Simulation summary

CuSe (space group F-43m), (211) surface | r²SCAN | surface energy γ 0.43 J/m²
BOTi3 (space group Pmn21), spin polarisation off | r²SCAN | atomic volume 11.5 A^3/atom